Simulation summary

capacitor at V = 0 (film: wurtzite Zn0.67Mg0.33O (0001), both electrodes: IrAl (001) with Ir termination), 8 cation layers, ordered alloy with the minority cation in zigzag chains, CsCl-structure IrAl electrodes strained to the film's in-plane lattice, abrupt interfaces, single domain, layer 1 at the interface the polarization points away from
functional: r²SCAN+rVV10
remark: not checked against measurements; the electrode is strained by up to 6.2%
density of states at the Fermi level in cation plane 1: 0.012 per eV per cation
density of states at the Fermi level in cation plane 2: 0.00062 per eV per cation
density of states at the Fermi level in cation plane 3: 8.5e-05 per eV per cation
density of states at the Fermi level in cation plane 4: 2.2e-05 per eV per cation
density of states at the Fermi level in cation plane 5: 5.3e-05 per eV per cation
density of states at the Fermi level in cation plane 6: 0.0011 per eV per cation

capacitor at V = 0 (film: wurtzite Al0.86B0.14N (0001), both electrodes: VN (111) with N termination), N = 8 cation planes, ordered alloy, minority cation in zigzag chains, rock-salt VN strained to the film, single domain, planes counted from the interface the polarization is directed away from
functional: r²SCAN+rVV10
remark: not checked against measurements; an electrode reconstructed; an interface reacted
density of states at the Fermi level in cation plane 1: 0.0039 per eV per cation
density of states at the Fermi level in cation plane 2: 0.00023 per eV per cation
density of states at the Fermi level in cation plane 3: 2.2e-05 per eV per cation
density of states at the Fermi level in cation plane 4: 4.3e-06 per eV per cation
density of states at the Fermi level in cation plane 5: 1.3e-05 per eV per cation
density of states at the Fermi level in cation plane 6: 0.00011 per eV per cation

shorted metal/ferroelectric/metal capacitor with a tetragonal BaTiO3 (001) film (space group P4mm) between a SrO-ended SrRuO3(001) bottom contact and an Au(001) top contact, 17 cation planes thick, ending in TiO2, cubic perovskite SrRuO3 and fcc Au strained to fit the film, abrupt single-domain model, polarized away from the top interface, reached by spontaneous reversal from the opposite polarity, planes counted from the interface that the polarization points away from
functional: r²SCAN+rVV10
remark: not checked against measurements
density of states at the Fermi level in cation plane 1: 0.051 per eV per cation
density of states at the Fermi level in cation plane 2: 0.0024 per eV per cation
density of states at the Fermi level in cation plane 3: 0.0046 per eV per cation
density of states at the Fermi level in cation plane 4: 4.8e-05 per eV per cation
density of states at the Fermi level in cation plane 5: 0.00032 per eV per cation
density of states at the Fermi level in cation plane 6: 2.1e-06 per eV per cation

shorted metal-ferroelectric-metal structure of Pca2_1 HfO2(001) with Ru(0001) as top and bottom electrodes, 8 cation planes thick, hcp Ru strained to fit the film, abrupt single-domain model, polarization counted from cubic fluorite, polarized from bottom to top, with one O moved from the film's outermost layer into the electrode at the top interface, one per 79 Å², neutral cell, planes counted from the interface that the polarization points away from
functional: r²SCAN+rVV10
remark: not checked against measurements; the electrode is strained by up to 6.4%
density of states at the Fermi level in cation plane 1: 0.071 per eV per cation
density of states at the Fermi level in cation plane 2: 0.0041 per eV per cation
density of states at the Fermi level in cation plane 3: 0.00026 per eV per cation
density of states at the Fermi level in cation plane 4: 2.2e-05 per eV per cation
density of states at the Fermi level in cation plane 5: 5.3e-05 per eV per cation
density of states at the Fermi level in cation plane 6: 0.00059 per eV per cation

polar Pca2_1 Hf0.5Zr0.5O2(001) slab between the N faces of two TiN(111) electrodes shorted together, 8 cation planes thick, ordered alloy, rock-salt TiN strained to fit the film, abrupt single-domain model, polarization counted from cubic fluorite, with 1 O removed for each outermost cation at its top interface, polarized toward the top interface, planes counted from the interface that the polarization points away from
functional: r²SCAN+rVV10
remark: not checked against measurements; an electrode reconstructed
density of states at the Fermi level in cation plane 1: 0.00068 per eV per cation
density of states at the Fermi level in cation plane 2: 5.2e-05 per eV per cation
density of states at the Fermi level in cation plane 3: 4e-06 per eV per cation
density of states at the Fermi level in cation plane 4: 7.7e-06 per eV per cation
density of states at the Fermi level in cation plane 5: 9.6e-05 per eV per cation
density of states at the Fermi level in cation plane 6: 0.00099 per eV per cation

a shorted capacitor of polar (Pca21) Hf0.5Zr0.5O2 (001) between Mo(110) electrodes, 8 cation planes thick, ordered alloy, bcc Mo strained to fit the film, abrupt single-domain model, polarization counted from cubic fluorite, with V in place of all the outermost cations and 1/2 O added for each outermost cation at its top interface, polarized toward the top interface, planes counted from the interface that the polarization points away from
functional: r²SCAN+rVV10
remark: not checked against measurements
density of states at the Fermi level in cation plane 1: 0.078 per eV per cation
density of states at the Fermi level in cation plane 2: 0.0039 per eV per cation
density of states at the Fermi level in cation plane 3: 0.00020 per eV per cation
density of states at the Fermi level in cation plane 4: 2.7e-05 per eV per cation
density of states at the Fermi level in cation plane 5: 0.00016 per eV per cation
density of states at the Fermi level in cation plane 6: 0.0023 per eV per cation

shorted metal-ferroelectric-metal structure of Pca2_1 Hf0.5Zr0.5O2(111) with Ru(0001) as top and bottom electrodes, 6 cation planes thick, ordered alloy, hcp Ru strained to fit the film, abrupt single-domain model, polarization counted from cubic fluorite, with Sn in place of all the outermost cations at its top interface, polarized away from the top interface, planes counted from the interface that the polarization points away from
functional: r²SCAN+rVV10
remark: not checked against measurements; the film became distorted at an interface
density of states at the Fermi level in cation plane 1: 0.033 per eV per cation
density of states at the Fermi level in cation plane 2: 0.0019 per eV per cation
density of states at the Fermi level in cation plane 3: 0.00011 per eV per cation
density of states at the Fermi level in cation plane 4: 0.00027 per eV per cation
density of states at the Fermi level in cation plane 5: 0.0051 per eV per cation
density of states at the Fermi level in cation plane 6: 0.11 per eV per cation